Computed values

Q: What does DFT (LDA) give for NbOsSb [F-43m, no. 216]?
A: The calculated Eg (direct) is 1.454 eV.

Task: estimate the DFT-r2SCAN result for AgF6KSi [P312, no. 149] (remark: without LO-TO splitting).
Answer: highest-frequency Γ mode without LO–TO splitting 705 cm^-1

Q: What does DFT-r2SCAN give for C2Si2Ti3V [P3m1, no. 156]?
A: The phonon contribution to the basal-plane electrical resistivity at 300 K is 30.10 μΩ·cm, the phonon resistivity ρph parallel to c at T = 300 K is 44.15 μΩ·cm and the mean free path le of conduction electrons at 300 K is 4.330 nm.

Q: What does DFT-PBEsol give for NbTa2W5 [Pmm2, no. 25]?
A: The elastic Debye temperature θD is 304.7 K.

Task: estimate the r2SCAN+rVV10 result for CdI2O2Pb2 [C2/m, no. 12] (remark: doubtful).
Answer: electron band mass 0.44 mₑ

Q: What does DFT (LDA) give for AlAsInSb [P2221, no. 17]?
A: The lowest optical phonon frequency at Γ (imaginary shown as negative) is 44.10 cm^-1.

Q: What does vdW-DF-C09 give for KLiMgTe2 [Cm, no. 8]?
A: The calculated band gap is 1.86 eV.

Q: What does PET-OMat-S (machine-learned potential) give for As4Ca3Cd2 [C2/m, no. 12]?
A: The lowest optical phonon frequency at Γ (imaginary shown as negative) is 48.37 cm^-1.